Computed values

## orthorhombic BaSiO$_3$(001) with a tetragonal W$_5$Si$_3$(101) overlayer
r²SCAN+rVV10 results
remark: this method failed a lab check: work of separation
work of separation: 1.48 J/m²

## Si(001) with an a-Si$_3$N$_2$O$_3$ overlayer, slab 2 of 3
r²SCAN+rVV10 results
remark: an idealized interface; not checked against measurements
inverse interface capacitance with relaxed ions: 7.3 m²/F
added equivalent oxide thickness with relaxed ions: 2.5 Å

## junction between ZnSTe (Te fraction 0.875) and HgCdS (Hg fraction 0.5), (001) orientation, at the in-plane lattice constant of InP
HSE06 + SOC results
electron barrier from the first layer into the second: -1.805 eV
hole barrier from the first layer into the second: 1.017 eV
calculated first layer's gap: 1.949 eV
calculated second layer's gap: 1.161 eV

## film of Pt(001) on ReB$_2$(10$\bar{1}$0)
r²SCAN+rVV10 results
work of separation: 5.25 J/m²
work of adhesion (at most twice the metal's surface energy): 5.00 J/m²
contact angle: 0 degrees
spacing: 1.91 Å

## film of K(110) on La-terminated La$_2$SiO$_5$(010)
r²SCAN+rVV10 results
remark: this method failed a lab check: a work of adhesion's change between two substrates
work of separation: 0.45 J/m²
work of adhesion (at most twice the metal's surface energy): 0.26 J/m²
contact angle: 0 degrees

## I-42m Zr3GeO8(101) on Fm-3m Ag(111)
r²SCAN+rVV10 results
remark: this method missed its lab check
static permittivity of the film along the normal: 26.5

## junction between MgSSe (Se fraction 0.0625) and InAlP (In fraction 0.4375), (110) orientation, at the in-plane lattice constant of GaAs
HSE06 + SOC results
hole barrier from the first layer into the second: -1.785 eV
calculated first layer's gap: 4.340 eV
calculated second layer's gap: 2.196 eV

## junction between BaTiO$_3$ and K$_{0.5}$Ag$_{0.5}$Ta$_{0.25}$Nb$_{0.75}$O$_3$, (001) orientation, at the in-plane lattice constant of BaTiO$_3$
a dielectric-dependent hybrid + SOC results
remark: this method failed a lab check: barrier for electrons
electron barrier from the first layer into the second: -0.361 eV